DFT results

r2SCAN gives triclinic Zn2In2GaGe (P-1) (ordering with P-1 symmetry, 67% of pairs unlike) a density of 7.005 g/cm³, a mean distance to the nearest neighbour of 2.673 Å, a lattice constant a of 5.495 Å, a lattice constant b of 6.356 Å and a lattice constant c of 7.464 Å.